Simulation summary

r²SCAN run on monoclinic Al2Mg2SrN4 (Cm, #8) finished: largest longitudinal component of the piezoelectric stress tensor in any direction = 0.62 C m⁻², effective d_33 along the optimum direction = 4.0 pC/N, maximum shear piezoelectric charge constant = 8.6 pC/N, magnitude of d_h = 1.0 pC/N, longitudinal g_max = 29.5 mV m/N, maximum thickness-mode electromechanical coupling coefficient k_t² = 1.1 %
r²SCAN+rVV10 and r²SCAN run on 4H-tin disulfide finished: largest longitudinal component of the piezoelectric stress tensor in any direction = 0.05 C m⁻², effective d_33 along the optimum direction = 2.5 pC/N, maximum shear piezoelectric charge constant = 6.0 pC/N, magnitude of d_h = 0.7 pC/N, longitudinal g_max = 25.3 mV m/N, maximum thickness-mode electromechanical coupling coefficient k_t² = 0.1 %
r²SCAN run on orthorhombic silica (C2221, #20) finished: largest longitudinal component of the piezoelectric stress tensor in any direction = 0.04 C m⁻², effective d_33 along the optimum direction = 0.7 pC/N, maximum shear piezoelectric charge constant = 4.8 pC/N, magnitude of d_h = 0.0 pC/N, longitudinal g_max = 19.3 mV m/N, maximum thickness-mode electromechanical coupling coefficient k_t² = 0.1 %
r²SCAN run on hexagonal Sr7H12Cl2 (P-6, #174) finished: largest longitudinal component of the piezoelectric stress tensor in any direction = 0.12 C m⁻², effective d_33 along the optimum direction = 2.1 pC/N, maximum shear piezoelectric charge constant = 4.3 pC/N, magnitude of d_h = 0.0 pC/N, longitudinal g_max = 26.1 mV m/N, maximum thickness-mode electromechanical coupling coefficient k_t² = 0.2 %
r²SCAN+U and PBEsol+U run on orthorhombic MoBaO3 (C2221, #20) finished: largest longitudinal component of the piezoelectric stress tensor in any direction = 0.20 C m⁻², effective d_33 along the optimum direction = 2.3 pC/N, maximum shear piezoelectric charge constant = 7.9 pC/N, magnitude of d_h = 0.0 pC/N, longitudinal g_max = 7.9 mV m/N, maximum thickness-mode electromechanical coupling coefficient k_t² = 0.1 %
r²SCAN run on tetragonal In2ZnGeN4 (I-42m, #121) finished: largest longitudinal component of the piezoelectric stress tensor in any direction = 0.63 C m⁻², effective d_33 along the optimum direction = 3.1 pC/N, maximum shear piezoelectric charge constant = 6.2 pC/N, magnitude of d_h = 0.0 pC/N, longitudinal g_max = 27.2 mV m/N, maximum thickness-mode electromechanical coupling coefficient k_t² = 1.2 %
r²SCAN run on monoclinic ZrSmF7 (P21, #4) finished: largest longitudinal component of the piezoelectric stress tensor in any direction = 0.27 C m⁻², maximum thickness-mode electromechanical coupling coefficient k_t² = 0.7 %, largest effective transverse piezoelectric coefficient of a clamped film = 0.12 C m⁻², highest figure of merit for piezoelectric energy harvesting = 0.23 GPa
PBEsol+U run on orthorhombic ordered Sr0.5Ca0.5VO3 (Pmc21, #26) finished: largest longitudinal component of the piezoelectric stress tensor in any direction = 1.25 C m⁻², effective d_33 along the optimum direction = 4.7 pC/N, maximum shear piezoelectric charge constant = 5.3 pC/N, magnitude of d_h = 3.4 pC/N, longitudinal g_max = 7.6 mV m/N, maximum thickness-mode electromechanical coupling coefficient k_t² = 0.8 %